crystal & case & functional & remark & result \\
\hline
interstitial Cl in the subsurface of Si-terminated NiSi₂(111) & Cl coverage of 2.0 atoms/nm², most favorable site at most 2.58 Å beneath the surface & RPBE on rescaled rev-vdW-DF2 geometries & the same calculation in rev-vdW-DF2 missed its lab check on pure metals; a host atom moved far off its site; metastable, as a structure with a displaced host atom lies over 1 eV lower & absorption energy E_abs of Cl referenced to HCl(g) − 1/2 H₂(g) (negative when exothermic) 4.98 eV; ΔE relative to on-surface Cl 5.95 eV \\
subsurface interstitial Cl under the Al/Ir-terminated IrAl(110) surface & 2.0 Cl atoms/nm², most stable site 2.15 to 4.3 Å deep & rev-vdW-DF2 & this method missed its lab check on pure metals; a whole plane shifted sideways, so it may depend on the slab's size & absorption energy E_abs of Cl referenced to HCl(g) − 1/2 H₂(g) (negative when exothermic) 7.61 eV; ΔE relative to on-surface Cl 8.59 eV \\
subsurface interstitial S under the Mo(110) surface & 1.8 S atoms/nm², most stable site 2.15 to 4.3 Å deep & r2SCAN+rVV10 on rescaled rev-vdW-DF2 geometries & the same calculation in rev-vdW-DF2 missed its lab check on pure metals; metastable, as a structure with a displaced host atom lies over 1 eV lower & E_abs(S) relative to gas-phase H₂S minus H₂ (negative = energetically favorable) 4.32 eV; ΔE relative to on-surface S 7.56 eV \\
subsurface interstitial F under the Al/Sc-terminated Al3Sc(111) surface & 1.1 F atoms/nm², most stable site 2.15 to 4.3 Å deep & BEEF-vdW on rescaled rev-vdW-DF2 geometries & the same calculation in rev-vdW-DF2 missed its lab check on pure metals & absorption energy E_abs of F referenced to HF(g) − 1/2 H₂(g) (negative when exothermic) 0.55 eV; ΔE relative to on-surface F 2.33 eV \\
subsurface S_i beneath Ni/Si-terminated NiSi(111) & axes b < a < c, 1.3 S atoms/nm², most stable site 2.15 to 4.3 Å deep & RPBE on rescaled rev-vdW-DF2 geometries & the same calculation in rev-vdW-DF2 missed its lab check on pure metals; a host atom moved far off its site; metastable, as a structure with a displaced host atom lies over 1 eV lower & E_abs(S) relative to gas-phase H₂S minus H₂ (negative = energetically favorable) 3.42 eV; ΔE relative to on-surface S 4.34 eV \\
subsurface interstitial S under the Al/Ni-terminated NiAl(110) surface & 1.4 S atoms/nm², most stable site 2.15 to 4.3 Å deep & BEEF-vdW on rescaled rev-vdW-DF2 geometries & the same calculation in rev-vdW-DF2 missed its lab check on pure metals; a whole plane shifted sideways, so it may depend on the slab's size; metastable, as a structure with a displaced host atom lies lower & E_abs(S) relative to gas-phase H₂S minus H₂ (negative = energetically favorable) 3.28 eV; ΔE relative to on-surface S 4.80 eV \\
subsurface H interstitial in Ru(0001) & 1.7 hydrogen atoms per nm², in the most stable of the sites lying 2.15 to 4.3 Å under the surface & r2SCAN+rVV10 on rescaled rev-vdW-DF2 geometries & the same calculation in rev-vdW-DF2 missed its lab check on pure metals & H solution energy relative to half a gas-phase H₂ molecule (negative if exothermic) 0.34 eV; ΔE relative to on-surface H 1.04 eV \\
subsurface O interstitial in Cu(111) & O coverage of 2.0 atoms/nm², most favorable site at most 2.15 Å beneath the surface & BEEF-vdW on rescaled rev-vdW-DF2 geometries & the same calculation in rev-vdW-DF2 missed its lab check on pure metals & E_abs(O) relative to gas-phase H₂O minus H₂ (negative = energetically favorable) 2.10 eV; ΔE relative to on-surface O 1.31 eV \\